DFT results

CdB2SiO6 (R-3) by LDA+U → calculated electronic band gap 4.15 eV
orthorhombic Mg<sub>2</sub>CdTe<sub>2</sub>Se (Cmc2<sub>1</sub>) by DFT (PBEsol) → calculated electronic band gap 1.75 eV
LuInW2O8 (P-3m1), on the lattice of ScInW2O8 by HSE12s → calculated electronic band gap 4.80 eV
Ba2BiSbO6 (R-3), +2% biaxial strain in the (0001) plane by PBEsol+D3(BJ) → calculated electronic band gap 1.69 eV
tetragonal MgBe<sub>2</sub>ZnS<sub>4</sub> (P-42m), +2% biaxial strain parallel to (001) by DFT-LDA → calculated electronic band gap 2.95 eV
monoclinic Ag<sub>2</sub>In<sub>2</sub>Se<sub>3</sub>Te (C2) by HSE06 hybrid DFT → calculated electronic band gap 0.94 eV
Mn6N (P-31m), +1.6% biaxial strain in the (0001) plane by HSE06 hybrid DFT → calculated electronic band gap 0.00 eV
orthorhombic W<sub>2</sub>Ru<sub>2</sub>CN (Imm2), in the Ti<sub>2</sub>Ru<sub>2</sub>CN lattice by HSE12s+SOC → calculated electronic band gap 0.00 eV
monoclinic MgHgZn<sub>2</sub>Te<sub>2</sub>Se<sub>2</sub> (C2) by DD-r2SCANH → calculated electronic band gap 2.09 eV
monoclinic C<sub>2</sub>H<sub>6</sub>Zn (P2<sub>1</sub>/c), 0.5 GPa by DFT-LDA → calculated electronic band gap 4.16 eV
tetragonal SrPbCl<sub>4</sub> (P4/mmm), in the BaPbCl<sub>4</sub> lattice by r2SCAN meta-GGA → calculated electronic band gap 3.78 eV
CoPd5 (P-62m), +2.25% biaxial strain in the (10-10) plane by PBEsol+DMFT → calculated electronic band gap 0.00 eV
cubic lithium thioantimonate (P-43m), -0.5% biaxial strain parallel to (001) by HSE06 hybrid DFT → calculated electronic band gap 2.29 eV
tetragonal Ti<sub>3</sub>Sn (I4/mmm) by HSE06 hybrid DFT → calculated electronic band gap 0.00 eV
orthorhombic Cu<sub>2</sub>CdSiS<sub>4</sub> (Pmn2<sub>1</sub>), -1.5% axial strain in the [010] direction by DFT (PBEsol) → calculated electronic band gap 1.06 eV [experiment: unstrained Cu2CdSiS4 (orthorhombic, Pmn21): band gap 2.45 eV]
HfZrSnTe₆ (P3m1) by HSE12+SOC → calculated electronic band gap 0.00 eV